{"formula": "Pb2AlTaO6", "sg": "P4/mmm", "case": "P4/mmm order with 67% unlike pairs", "xc": "HSE06", "calculated band gap [eV]": 3.05}
{"formula": "Ba₃HfZr₂Sb₆", "sg": "C2/m", "xc": "HISS", "calculated band gap [eV]": 0.00}